Simulation summary

Within HISS, an N vacancy with added H near the interface of Si3N4 on the polar faces of GaN (1.4 Å into the GaN from interface 1, the Ga face, (0001), of GaN against Si3N4) (remark: one site in one model; the passivant doesn't stay bonded at the defect; its depth differs with its charge; not checked against measurements) is found to have an E_b(H) at constant q = +3 (vs. free H atom, E_b > 0 means bound) of 3.58 eV, an E_b(H) at constant q = +2 (vs. free H atom, E_b > 0 means bound) of 4.11 eV, a hydrogen binding energy referenced to the free atom (Fermi energy at the GaN valence-band maximum, positive if favourable) of 4.22 eV and a H binding energy E_b (free-atom reference, positive if bound, E_F at GaN midgap) of 2.86 eV.
Within HISS, P on Si's site with added H near the interface of pseudomorphic Si0.5Ge0.5 on Si(001) (3.4 angstroms inside the silicon from interface 1) (remark: one site in one model; the passivant doesn't stay bonded at the defect; not checked against measurements) is found to have a hydrogen binding energy referenced to the free atom (Fermi energy at the Si₀.₅Ge₀.₅ valence-band maximum, positive if favourable) of 0.69 eV.
substitutional carbon (C_O) with additional hydrogen near the a-Al₂O₃/a-In₃GaZn₂O₈ heterointerface (within non-crystalline Al₂O₃, 0.3 Å from interface no. 1) was studied in r²SCAN (remark: one site in one model; includes a wider rearrangement of the stack; an unsure charge correction; the passivant doesn't stay bonded at the defect; not checked against measurements), where its hydrogen binding energy (positive when bound, relative to the free atom) for E_F at the top of the valence band of amorphous In₃GaZn₂O₈ equals 4.37 eV, its binding energy of H relative to a free H atom (positive if bound), Fermi level at midgap of amorphous In₃GaZn₂O₈ equals 3.78 eV and its binding energy of H relative to a free H atom (positive if bound), Fermi level at the CBM of amorphous In₃GaZn₂O₈ equals 3.19 eV.
Within r²SCAN, a vacancy on an O site with H incorporated, near the interface of SiO₂ on 4H-SiC(112̄0) (within non-crystalline SiO₂, 0.6 Å from interface no. 1) (remark: one site in one model; the passivant doesn't stay bonded at the defect; involves a charge that breaks a bond of the interface's own; not checked against measurements) is found to have an E_b(H) at constant q = 0 (vs. free H atom, E_b > 0 means bound) of 2.17 eV, a binding energy relative to an isolated H atom with the Fermi level at midgap of 4H-SiC (positive = bound) of 2.17 eV and a BE w.r.t. free H atom (positive = bound, E_F at 4H-SiC CB edge) of 3.47 eV.
Within HSE06, substitutional nitrogen (N_O) with additional hydrogen near the a-Al₂O₃/a-InGaZn₄O₇ heterointerface (within non-crystalline Al₂O₃, 0.3 Å from interface no. 1) (remark: one site in one model; includes a wider rearrangement of the stack; not checked against measurements) is found to have an E_b(H) at constant q = +3 (vs. free H atom, E_b > 0 means bound) of 4.37 eV, an E_b(H) at constant q = +2 (vs. free H atom, E_b > 0 means bound) of 3.84 eV, an E_b(H) at constant q = 0 (vs. free H atom, E_b > 0 means bound) of 4.53 eV and a binding energy of H relative to a free H atom (positive if bound), Fermi level at midgap of amorphous InGaZn₄O₇ of 4.47 eV.
V_O–H complex near the a-SiO₂/a-InGaZnO₄ interface (within non-crystalline InGaZnO₄, 3.1 Å from interface no. 2) was studied in HSE06 (remark: one site in one model; not checked against measurements), where its E_b(H) at constant q = +1 (vs. free H atom, E_b > 0 means bound) equals 3.08 eV and its binding energy of H relative to a free H atom (positive if bound), Fermi level at the CBM of amorphous InGaZnO₄ equals 2.72 eV.
Within HSE06, an H-containing O vacancy near the interface of Al₂O₃ on an Ga-terminated GaAs(001) surface (0.1 Å into the amorphous Al2O3 from interface 1, the upper cation-terminated (001) face of GaAs against Al2O3) (remark: one site in one model; includes a wider rearrangement of the stack; a lower structure may be missing; not checked against measurements) is found to have a BE w.r.t. free H atom (positive = bound, E_F at GaAs CB edge) of 2.01 eV.
Within r²SCAN, a near-interface Si dangling bond (three N neighbours) with an extra H, Si₃N₄ on polar-face Al₀.₂₅Ga₀.₇₅N (a-Si₃N₄/Al₀.₂₅Ga₀.₇₅N(0001̄) N-face, interface 2, 5.1 Å into the a-Si₃N₄) (remark: one site in one model; a lower structure may be missing; a form with H as a separate proton is probably lower; not checked against measurements) is found to have an E_b(H) at constant q = 0 (vs. free H atom, E_b > 0 means bound) of 4.02 eV and a hydrogen binding energy referenced to the free atom (Fermi energy at the Al₀.₂₅Ga₀.₇₅N valence-band maximum, positive if favourable) of 2.81 eV.
substitutional nitrogen (N_O) with additional hydrogen near the a-Al₂O₃/a-InGaZnO₄ heterointerface (within non-crystalline InGaZnO₄, 6.5 Å from interface no. 1) was studied in r²SCAN (remark: one site in one model; includes a wider rearrangement of the stack; its depth differs with its charge; not checked against measurements), where its E_b(H) at constant q = +1 (vs. free H atom, E_b > 0 means bound) equals 2.53 eV.
substitutional carbon (C_O) with additional hydrogen near the a-Al₂O₃/a-InGa₃Zn₂O₈ heterointerface (within non-crystalline InGa₃Zn₂O₈, 1.8 Å from interface no. 1) was studied in HISS (remark: one site in one model; includes a wider rearrangement of the stack; an unsure charge correction; the passivant doesn't stay bonded at the defect; its depth differs with its charge; not checked against measurements), where its E_b(H) at constant q = +4 (vs. free H atom, E_b > 0 means bound) equals 1.55 eV.